Computed values

Task: estimate the GGA-PBEsol result for the band of the antisymmetric Hf-O stretch of O bonded to four Hf (one mode per cell) at the reacting site before the step (O)2HfCl2* + H2O → (O)2HfCl(OH)* + HCl (earlier: HfCl4 binds at O-H and loses Cl as HCl, then the grafted group loses Cl as HCl to another O-H) on hydroxylated m-HfO$_{2}$($\bar{1}$11) surface (OH coverage: 2.3 nm⁻² terminal, 2.3 nm⁻² bridging) (1.3 nm² cell).
Answer: mean length of the bonds involved in the stretch 2.103 Å

Q: What does rev-vdW-DF2 give for HCOOH* on Rh(111) at an acac precoverage of 1.9 nm⁻² (1.57 nm² cell, acac: acetylacetonate)?
A: The q$_{ads}$ (Bader) is -0.01 e, the adsorption-induced work function shift Δφ is -0.12 eV and the highest harmonic wavenumber of the adsorbate is 2945 cm⁻¹.

Q: What does transition-state theory on PBEsol give for one Sn adatom at the A step of Hf(0001), the step with a square microfacet (remark: the same calculation in r2SCAN+rVV10 missed its lab check on barriers)?
A: The terrace diffusion hop rate per path at 25 °C is 4.6e+09 s⁻¹, the terrace diffusion hop rate per path at 100 °C is 1.5e+10 s⁻¹ and the terrace diffusion hop rate per path at 250 °C is 5.9e+10 s⁻¹.

Task: estimate the PBE0-D3(BJ)/SMD//B3LYP-D4 result for the aqueous cleavage of the Si-C bond of SiH-CH2 at a corner of the cage Si4(CH2)6, whose other corners bear H (a cluster model of SiC) by HF (3 further explicit waters, etchant at 1 mol/L, direct path with no adduct) (remark: this method missed its lab check).
Answer: Gibbs free energy of activation ΔG‡ at 25 °C for the greatest climb from the reactants or any previously reached minimum 194.1 kJ/mol and log10(k$_{Eyring}$/s⁻¹) per bond at 25 °C with 1 mol/L etchant -21.2